First-principles data

compound	case	functional	remark	Fermi contact term for ¹¹⁵In [MHz]	weakest principal hyperfine coupling to the indium-115 nucleus [MHz]	second-strongest principal hyperfine coupling to the indium-115 nucleus [MHz]	principal ¹¹⁵In hyperfine coupling constant of greatest magnitude [MHz]
InGaZnO4 in a low-density amorphous state at 5.53 g/cm³	In atom (neighbours O at 2.09, 2.10, 2.12, 2.14 and 2.18 Å; nearest metal Zn at 2.94 Å; 5.31 Å from the defect) at an O vacancy holding one H (charge 0; as H on metal; the missing O was bonded to 3 In and 1 Zn; nearest metals In at 1.8 Å, Zn at 2.2 Å, In at 2.5 Å, In at 2.7 Å and In at 2.8 Å)	r2SCAN	not checked against measurements; a learned potential made the glass; it may ionize in a larger cell; this method's Ga and In couplings were 30 to 70% too small in two measured radicals; the isotropic part lacks core polarization; this form is never the stable one in HSE06	154	150	150	163